Simulation summary

[r²SCAN+rVV10] monoclinic La6 Pd1 Te5 (C2/m): elastic stiffness C46 = 11.9 GPa
[r²SCAN] monoclinic Ca6 Ga2 O1 (P2₁/c): elastic stiffness C46 = -0.3 GPa
[r²SCAN] triclinic Ba2 F18 Mg7 (P1̄): elastic stiffness C24 = -6.1 GPa, elastic stiffness C25 = 1.7 GPa, elastic stiffness C26 = -6.3 GPa, elastic stiffness C34 = 2.6 GPa, elastic stiffness C35 = -5.7 GPa, elastic stiffness C36 = 2.2 GPa
[r²SCAN+rVV10] Ga2AlTe3 (C2/m): elastic stiffness C46 = 8.6 GPa
[r²SCAN] orthorhombic Al10 Fe2 Th1 (Cmcm): elastic stiffness C44 = 81.1 GPa, elastic stiffness C55 = 86.1 GPa, elastic stiffness C66 = 72.7 GPa
[r²SCAN+rVV10] rhombohedral ordered Sr₀.₅Ca₀.₅Se (R3̄m): elastic stiffness C11 = 91.6 GPa, elastic stiffness C12 = 25.3 GPa, elastic stiffness C13 = 32.8 GPa, elastic stiffness C33 = 85.3 GPa, elastic stiffness C44 = 41.6 GPa, elastic stiffness C14 = 10.9 GPa
[r²SCAN] Zr3Cu4P2 (P-62m): elastic stiffness C11 = 247 GPa, elastic stiffness C12 = 92.5 GPa, elastic stiffness C13 = 130 GPa, elastic stiffness C33 = 237 GPa, elastic stiffness C44 = 117 GPa
[r²SCAN] Ti2Ni9Al (P4/mmm): elastic stiffness C11 = 297 GPa, elastic stiffness C12 = 167 GPa, elastic stiffness C13 = 168 GPa, elastic stiffness C33 = 296 GPa, elastic stiffness C44 = 146 GPa, elastic stiffness C66 = 143 GPa